derived from the RPA on formation and cohesion (on PBEsol's orbitals) run on YNi2B2 (C2/c) finished: RPA heat of formation per unit mass = 1.142 kJ/g
derived from the RPA on formation and cohesion (on PBEsol's orbitals) run on ScZrSi2 (Amm2) finished: RPA heat of formation per unit mass = 1.738 kJ/g